Computed values

NiNb (P21/m), on the lattice of NiHf by DFT-HSE06 → lowest optical phonon frequency at Γ (imaginary shown as negative) 98.23 cm⁻¹